monoclinic TiZrTe₃ [P2₁/m], (010) surface, 9.5 Å thin film by DFT (PBEsol) => DOS near EF (about ±0.2 eV) 0.541 states/eV per atom
NiCoLaAs₂, (100) thin film, approx. thickness 8 Å, Ce instead of the outermost La by DFT (PBEsol) => degree of spin polarisation around EF 33.07 %
tetragonal Zn₄Cu₄Ca [I4/m], (101) surface, 7.6 Å thin film by r2SCAN meta-GGA (remark: doubtful) => DOS near EF (about ±0.2 eV) 0.407 states/eV per atom
orthorhombic ordered Ga₀.₅Al₀.₅Sb [Pmn2₁], (100) surface, 17.3 Å thin film by rev-vdW-DF2 (remark: doubtful: it includes the strain energy of another functional's geometry) => γ_surf 0.58 J m-2
orthorhombic Sr₃SeTe₂ [Immm] by DFT (PBEsol) => bulk modulus B 39 GPa
Pt₂B, (101̄1) thin film, ~10 Å thick by HSE06 hybrid DFT => DOS near EF (about ±0.2 eV) 0.246 states/eV per atom
tetragonal Rh₆HfSb [P4/mmm], Rh-site Ag (Ag_Rh) (site 2 of 2), 1/24 substitution by DFT (PBEsol) => ΔE_sub 0.93 eV
MgZnHg4Se6 [Cm] by N12 => mean atomic volume 27.6 Å^3/atom
tetragonal Sn₂Ni₄Ca [I4/mcm], (101) surface, 13.6 Å thin film by r2SCAN meta-GGA => γ_surf 1.36 J m-2
orthorhombic Co₂Si [Pnma], (110) surface, 5.8 Å thin film by r2SCAN meta-GGA => magnetic moment 0.85 μ_B/atom
cubic Pd₃Eu [Pm3̄m], (111) surface, 4.7 Å thin film by r2SCAN meta-GGA => DOS near EF (about ±0.2 eV) 1.874 states/eV per atom, degree of spin polarisation around EF 72.17 %, maximum atom-resolved spin moment 6.386 μ_B
cubic Zn₂HfSc [Fm3̄m], (110) surface, 6.9 Å thin film by DFT (PBEsol) => DOS near EF (about ±0.2 eV) 0.985 states/eV per atom